Simulation summary

Within DFT (LDA), Sn5Ge3O8 in Cm (at 0.5 GPa) is found to have a calculated band-gap energy of 1.3 eV.
barium zirconium iron oxide (Ba2ZrFeO6) in Fm-3m, #225 was studied in DFT-PBEsol, where its calculated band-gap energy equals 0.0 eV.
titanium orthosilicate in I41md, #109 ((100) in-plane biaxial strain of +1.5%, no out-of-plane cell relaxation) was studied in GLLB-SC, where its calculated band-gap energy equals 3.6 eV.
MgCuBi in F-43m (on the lattice of MgNiBi) was studied in DFT-r2SCAN, where its calculated band-gap energy equals 0.0 eV.
Within PBE0, potassium lead telluride (K4PbTe3) in I4/mcm, #140 (constrained to the Tl4PbTe3 lattice) is found to have a calculated band-gap energy of 2.0 eV.
digold trioxide in Fdd2, #43 was studied in HSE03, where its calculated band-gap energy equals 2.2 eV.
Within DFT-r2SCAN, hafnium tungsten vanadium oxide (HfW2VO8) in P-4m2, #115 (constrained to the HfTi2VO8 lattice) is found to have a calculated band-gap energy of 0.0 eV.
Sr2NCl in R-3m (-1.5% biaxial strain in the (0001) plane) was studied in HSE06@PBE, where its calculated band-gap energy equals 3.0 eV.
Within DFT-PBE, ordered Ta0.5Nb0.5P in Imm2, #44 ((001)-plane biaxial strain: -2%) is found to have a calculated band-gap energy of 0.0 eV.
Au2BiS3 in P21/c was studied in r2SCANh, where its calculated band-gap energy equals 1.3 eV.
scandium yttrium aluminum nitride (Sc3Y3AlN7) in Cm, #8 (constrained to the Sc3In3AlN7 lattice) was studied in DFT-PBEsol, where its calculated band-gap energy equals 0.0 eV.
Within DFT-PBE, Ba2HfZrS6 in P-3m1 (on the lattice of Ba2HfZrSe6) is found to have a calculated band-gap energy of 0.4 eV.
2H-CuInO2 in P63/mmc was studied in GW (G0W0@PBEsol), where its calculated band-gap energy equals 1.3 eV.
4H-carborundum in P63mc, #186 ((0001)-plane biaxial strain: +1.5%) was studied in HSE06@PBE, where its calculated band-gap energy equals 3.1 eV. Experiment gives unstrained SiC (4H, P63mc) a band gap of 3.2 eV (298 K).
zirconium aluminum carbide (Zr5Al2C3) in R-3m, #166 (uniaxial [11-20] strain of +3%) was studied in DFT-PBEsol, where its calculated band-gap energy equals 0.0 eV.
copper in Fm-3m, #225 ((001)-plane biaxial strain: -0.8%) was studied in DFT-r2SCAN, where its calculated band-gap energy equals 0.0 eV. As measured, unstrained Cu (Fm-3m) has a band gap of 0 eV (a metal, no gap).